orthorhombic Cu2SiS3 [Imm2], under biaxial strain of -0.75% in the (010) plane by PBEsol+D3 => E(ε) − E(0) 1.022 meV atom⁻¹, mean in-plane normal stress in the tension-positive convention -1.290 GPa
Ga3PAs2 [P3m1], +0.5% uniaxial strain along [0001] by MACE-MPA-0+D3(BJ) (machine-learned potential) => atomic volume 22 A^3/atom
Ta4TiW5 [P4/mmm] by r2SCAN+SOC => formation energy per atom 0.0 eV/atom
tetragonal YPdAl5 [P4/mmm] by GGA-PBEsol => lowest zone-center optical phonon frequency (negative if imaginary) 134.5 cm⁻¹, phonon-limited in-plane resistivity ρ_ab at 300 K 9.950 μΩ-cm, e-ph resistivity at 300 K (I ∥ c) 22.99 μΩ-cm, λ_e-ph 0.294, electronic mean free path ℓ at 300 K 13.64 nm
tetragonal CoAg2Cu [P4/mmm] by SevenNet-0 (machine-learned potential) => c44 29.24 GPa, isotropic Poisson ratio (VRH) 0.378, polycrystalline P-wave velocity 3.757 km/s, aggregate shear-wave velocity V_S 1.665 km/s, Debye temperature Θ_D from the average sound velocity 228.2 K
orthorhombic Sc3AlN4 [Cmmm] by HSE => formation energy per atom -1.8 eV/atom
orthorhombic Ba2Sr2Li3AgAs4 [Imm2] by PET-MAD-S 1.6 (machine-learned potential) => Voigt–Reuss–Hill shear modulus 32.17 GPa, E_Hill 77.20 GPa, highest Gamma-point phonon wavenumber of the calculated cell 414.6 cm⁻¹, excess enthalpy over a mechanical mixture of Imm2 Ba4Li3AgAs4 and Imm2 Sr4Li3AgAs4 7.516 meV atom⁻¹, isotropic Poisson ratio (VRH) 0.200, polycrystalline P-wave velocity 4.262 km/s
hexagonal SrO [P6_3/mmc], initial space group P63/mmc by HSE => calculated electronic band gap 4.0 eV [expt.: SrO (Fm-3m): band gap 5.8 eV]
LaMo5 [P4/mmm] by GGA-PBEsol => atomic volume 18 A^3/atom
K2SrOsO6 [Fm-3m] by AM05 => calculated electronic band gap 1.0 eV
Ti2Ta3WC3 [P3m1] by r²SCAN => formation energy per atom -0.7 eV/atom
tetragonal Gd2AsN [P4/mmm] by HSE => formation energy per atom -1.2 eV/atom
orthorhombic W8AlGa3 [Immm] by PET-MAD-S 1.6 (machine-learned potential) => bulk modulus B 218 GPa
rhombohedral Mg5S2Se2Te [R3m] by PET-MAD-S 1.6 (machine-learned potential) => lowest zone-center optical phonon frequency (negative if imaginary) 36.36 cm⁻¹
tetragonal InScCu2O2Te2 [P4mm], at 5 GPa by r²SCAN => lowest zone-center optical phonon frequency (negative if imaginary) 48.11 cm⁻¹
tetragonal TaIr2In [I4/mmm] by GGA-PBEsol => lowest zone-center optical phonon frequency (negative if imaginary) 86.10 cm⁻¹, phonon-limited in-plane resistivity ρ_ab at 300 K 66.11 μΩ-cm, e-ph resistivity at 300 K (I ∥ c) 12.11 μΩ-cm, λ_e-ph 0.220, electronic mean free path ℓ at 300 K 12.10 nm